DFT results

When Cu diffusion via vacancies in nickel monoaluminide (space group Pm-3m) (at an Al lattice site with a paired Al vacancy, rich limits bounded by the pure elements or by spontaneously forming vacancies, no competing compounds included) is calculated with DFT (r2SCAN) (remark: this method missed its lab check; diffusion in real samples may be far faster), the Q with thermal equilibrium vacancies (Ni-rich limit) is 3.30 eV and the Q with thermal equilibrium vacancies (Al-rich limit) is 4.36 eV.